First-principles data

Compound; Space group; Theory; Result
Sc₄GeTe₂Se; P2/m, #10; r2SCAN; "average Sc Bader charge 1.58 e; average Ge Bader charge -2.05 e; average Te Bader charge -1.35 e; average Se Bader charge -1.56 e"
BiBa; C2/m, #12; r2SCAN+rVV10; computed band-gap energy (incl. SOC) 0.00 eV